Simulation summary

- orthorhombic CaZnO₂ (space group Pnma): PET-OMAD-S (machine-learned potential) Debye temperature (elastic) 511.6 K
- Ta4WMoRu2 (space group Amm2): PBEsol Debye temperature (elastic) 369.8 K
- tetragonal Li₂CaOTe (space group P4/mmm): PBEsol Debye temperature (elastic) 411.1 K
- orthorhombic ordered MgAl₂.₅In₀.₅ (space group C222): PET-OMat-S (machine-learned potential) Debye temperature (elastic) 332.4 K
- monoclinic Sr₂ZnO₂Br₂ (space group C2/m): PBEsol Debye temperature (elastic) 245.0 K
- orthorhombic SnSi₅ (space group Cmc2₁): PET-OMAD-S (machine-learned potential) Debye temperature (elastic) 401.5 K
- orthorhombic Sc₄Sb₃S (space group Cmmm): PBEsol Debye temperature (elastic) 338.2 K
- rhombohedral AlRhF₆ (space group R3̄): HSE06 Debye temperature (elastic) 484.6 K
- tetragonal SrAl₂Se₄ (space group P4/nbm): PBEsol Debye temperature (elastic) 250.0 K
- tetragonal ordered Sr₀.₂₅Ca₀.₇₅S (space group P4/mmm): PBEsol Debye temperature (elastic) 419.8 K
- tetragonal MgMnO₂ (space group P4/mmm): PET-OMat-S (machine-learned potential) (remark: not the ground state) Debye temperature (elastic) 635.2 K
- tetragonal Ir₂CuAl (space group P4mm): PBEsol Debye temperature (elastic) 366.5 K
- HfZr2Pt3Ga3 (space group Amm2): PBEsol Debye temperature (elastic) 318.6 K
- orthorhombic KInO₂ (space group Pna2₁): PBEsol Debye temperature (elastic) 257.9 K
- tetragonal Pb₆CdSe₇ (space group I4/mmm): PBEsol Debye temperature (elastic) 202.3 K
- Li2ZnCl2Br2 (space group Cmmm): HSE06 Debye temperature (elastic) 225.1 K
- rhombohedral CaPtAuIn (space group R3m): PBEsol Debye temperature (elastic) 190.8 K
- orthorhombic Ta₃Ge₂Si₄ (space group C222): PBEsol Debye temperature (elastic) 501.6 K
- tetragonal MgBeSn₂As₄ (space group I4̄): PBEsol Debye temperature (elastic) 281.7 K
- monoclinic ordered AgBTe₁.₅Se₀.₅ (space group C2): SevenNet-l3i5 (machine-learned potential) Debye temperature (elastic) 182.1 K
- tetragonal BeZn₂CdTe₄ (space group P4̄2m): PBEsol Debye temperature (elastic) 220.9 K
- tetragonal TaRhCu₂ (space group I4/mmm): PBEsol Debye temperature (elastic) 331.6 K
- TaRuNiCu (space group I-4m2): PBEsol Debye temperature (elastic) 359.2 K
- tetragonal Li₂CaTiO₄ (space group I4̄2m): PBEsol+D3(BJ) Debye temperature (elastic) 506.7 K